{"compound": "BaSnAs2", "space_group": "C2/c, #15", "method": "DD-r2SCANH with spin-orbit coupling", "theoretical electronic band gap [eV]": 1.35}